[PBE+D3(BJ)] ordered Sn0.5Ge0.5Se2 (P2/m, No. 10), freestanding sheet, thickness of 2 layers: ionization energy = 5.91 eV
[HSE06 hybrid DFT] ordered Sn0.5Ge0.5S0.25Se0.75 (Pm, No. 6), freestanding sheet, 1L (remark: doubtful): electron affinity = 3.04 eV